First-principles data

According to rev-vdW-DF2//r2SCAN+rVV10, the removal of one surface atom as H2O(g) on hydroxylated monoclinic HfO2(-111), with 2.3 terminal OH and 2.3 bridging OH per nm², after adsorbing 0.8 HCl per nm² (1.31 nm² cell) (remark: not checked against measurements; an upper bound) has a removal energy at the easiest site found, with any ligands taken from the surface of 1.33 eV.